Calculated properties

* LiGeBr3 (R3c): r²SCAN+SOC valence spin splitting 13 meV, valence spin splitting coefficient α 0.27 eV Å, conduction spin splitting 24 meV, conduction spin splitting coefficient α 0.26 eV Å
* SrNb4O11 (P6322): r²SCAN+SOC valence spin splitting 0.00 meV, conduction spin splitting 57 meV
* monoclinic barium tin sulfide (BaSn₃S₆) (P2₁/m): r²SCAN+SOC valence spin splitting 0.00 meV, valence spin splitting coefficient α 0.00 eV Å, conduction spin splitting 0.00 meV, conduction spin splitting coefficient α 0.00 eV Å
* monoclinic Ba₂Ca₂Bi₃ intermetallic (C2/m): r²SCAN+SOC valence spin splitting 0.00 meV, valence spin splitting coefficient α 0.00 eV Å, conduction spin splitting 0.00 meV, conduction spin splitting coefficient α 0.00 eV Å
* triclinic potassium indium tantalum chloride (KIn₂TaCl₈) (P1̄): r²SCAN+SOC valence spin splitting 0.00 meV, valence spin splitting coefficient α 0.00 eV Å, conduction spin splitting 0.00 meV, conduction spin splitting coefficient α 0.00 eV Å
* monoclinic calcium scandium protactinium nitride (Ca₂ScPaN₄) (P2/m): r²SCAN+SOC valence spin splitting 0.00 meV, valence spin splitting coefficient α 0.00 eV Å, conduction spin splitting 0.00 meV, conduction spin splitting coefficient α 0.00 eV Å
* triclinic C₁₁H₁₆N₂O₅S (P1̄): r²SCAN+SOC valence spin splitting 0.00 meV, valence spin splitting coefficient α 0.00 eV Å, conduction spin splitting 0.00 meV, conduction spin splitting coefficient α 0.00 eV Å
* tetragonal (AsCl₄)(AsF₆) (P4/n): r²SCAN+SOC valence spin splitting 0.00 meV, valence spin splitting coefficient α 0.00 eV Å, conduction spin splitting 0.00 meV, conduction spin splitting coefficient α 0.00 eV Å
* monoclinic sodium lithium protactinium selenide (Na₂LiPaSe₄) (P2/m): r²SCAN+SOC valence spin splitting 0.00 meV, valence spin splitting coefficient α 0.00 eV Å, conduction spin splitting 0.00 meV, conduction spin splitting coefficient α 0.00 eV Å
* rhombohedral potassium lutetium chloride (K₃LuCl₆) (R3̄): r²SCAN+SOC valence spin splitting 0.00 meV, valence spin splitting coefficient α 0.00 eV Å, conduction spin splitting 0.00 meV, conduction spin splitting coefficient α 0.00 eV Å
* monoclinic Ca₄Se₃Cl₂ (C2/m): r²SCAN+SOC valence spin splitting 0.00 meV, valence spin splitting coefficient α 0.00 eV Å, conduction spin splitting 0.00 meV, conduction spin splitting coefficient α 0.00 eV Å
* RbAuSe2 (P4/mbm): r²SCAN+SOC valence spin splitting 0.00 meV, valence spin splitting coefficient α 0.00 eV Å, conduction spin splitting 0.00 meV, conduction spin splitting coefficient α 0.00 eV Å
* tetragonal potassium gold telluride (KAuTe₂) (P4/mbm): r²SCAN+SOC valence spin splitting 0.00 meV, valence spin splitting coefficient α 0.00 eV Å, conduction spin splitting 0.00 meV, conduction spin splitting coefficient α 0.00 eV Å
* tetragonal barium gallium aluminum telluride (BaGaAlTe₄) (P4/nbm): r²SCAN+SOC valence spin splitting 0.00 meV, valence spin splitting coefficient α 0.00 eV Å, conduction spin splitting 0.00 meV, conduction spin splitting coefficient α 0.00 eV Å
* tetragonal barium indium telluride (BaIn₂Te₄) (I4/m): r²SCAN+SOC valence spin splitting 0.00 meV, valence spin splitting coefficient α 0.00 eV Å, conduction spin splitting 0.00 meV, conduction spin splitting coefficient α 0.00 eV Å
* monoclinic C₈H₇N₃O (P2₁/c): r²SCAN+SOC valence spin splitting 0.00 meV, valence spin splitting coefficient α 0.00 eV Å, conduction spin splitting 0.00 meV, conduction spin splitting coefficient α 0.00 eV Å